| Compound | Symmetry | System | Functional | Remark | Specific surface energy [J m⁻²] |
|---|---|---|---|---|---|
| perovskite OsNaO₃ | - | (100)-oriented surface, film 10.7 angstroms in thickness | r²SCAN | - | 1.24 |
| AuPd₂Hf₂ | Cmcm | (001)-oriented surface, film 9.7 angstroms in thickness | optB88-vdW | doubtful: it includes the strain energy of another functional's geometry | 1.80 |